1. electron-impact fragmentation of TaOF₃ gas into the cation TaOF₂⁺ and the atomic anion F⁻: r²SCAN-D4//ωB97X-D3(BJ) (remark: not checked against measurements) thermochemical onset at 0 K 12.26 eV
2. amorphous In-Ga-Zn oxide (In:Ga:Zn = 2:1:1), O atom (neighbours In at 2.01 Å (which has 4 O), In at 2.09 Å (5 O), In at 2.12 Å (5 O)), defect-free, quenched sample 1: r²SCAN ΔSCF (remark: not checked against measurements; a learned potential made the glass) core-electron binding energy shift ΔCEBE of O 1s from the O mean in the defect-free film -0.10 eV